Computed values

When the reaction [C6H6N]* + GaMe3 → Me* + [C6H6N]GaMe2 (GaMe3 = trimethylgallium) at a full inhibitor layer of aniline (bound by aniline + OH* → C6H6N* + H2O; 4.2 per nm²) on a-HfO2 with an OH site density of 6.7 sites/nm² (1.19 nm² cell) is calculated with rev-vdW-DF2//r²SCAN+rVV10 (remark: not checked against measurements; one patch of a glass that a learned potential made), the E(adsorbed products) − E(separated reactants) is 1.20 eV and the ΔE_r for non-interacting reactants going to non-interacting products is 0.68 eV.